DFT results

The Sr–W complex (Sr_Hf–W_Hf) in monoclinic HfO2 (charge 0, atom: Sr with 7 O at 2.27 to 2.49 Å, part of the defect) was studied in HSE06 ΔSCF on r²SCAN geometries (remark: such values missed their lab check, which had only other elements), where its Sr 3d core-level binding energy shift relative to substitutional Sr on the Hf site in charge state -2 equals 0.66 eV.